DFT results

With ωB97M-V/C-PCM//B3LYP-D4, we obtain for Si–Ge bond cleavage in SiF$_{3}$-GeH$_{3}$ (a cluster model of SiGe) by HF in aqueous solution (3 further explicit waters, etchant at 1 mol/L, associative path) (remark: this method missed its lab check; the change with temperature is unreliable; a lower path may exist; ωB97M-V's barriers for Ge and SiGe are far above those from measured etch rates) a log10 of the per-bond transition state theory rate in s⁻¹ at 80 °C in 1 M etchant of -2.6.